red bronze KMo3O9 in C2/m
functional: revPBE
spin contribution to the Mo magnetic moment: 0.00 μB

Mo5Ge3 in P63/mcm
functional: HSEsol
spin contribution to the Mo magnetic moment: 0.40 μB

molybdenum diiodide in Cmce
functional: revPBE+D3
spin contribution to the Mo magnetic moment: 0.00 μB